Simulation summary

Within PBEsol+D3, Au₂Br₆Te in R-3, #148 is found to have a calculated bandgap energy of 1.22 eV.

GeLiLuPd in F-43m, #216 was studied in HSEsol, where its calculated bandgap energy equals 0.65 eV.

Within rev-vdW-DF2, As₅BiSe₆Te₃ in P3m1, #156 is found to have a calculated bandgap energy of 0.18 eV.

Within DFT (PBEsol), Pd₂Sc₃Zr in P4/mmm, #123 is found to have a calculated bandgap energy of 0.00 eV.